Calculated properties

We ran HSE06 on Ag incorporated on the Ni sublattice (Ag_Ni) in Li2NiCuO4 (P2/m, No. 10) (sublattice concentration 1/4) and found that its ΔE_sub is 4.27 eV.
When N substituting for Se in rock-salt SnSe (Fm-3m) (1 in 16) is calculated with r2SCAN (remark: doubtful: the cells may differ in a second way, such as a distortion that only some of them made, so their differences needn't come from the stated change), the ΔE_sub is 1.99 eV.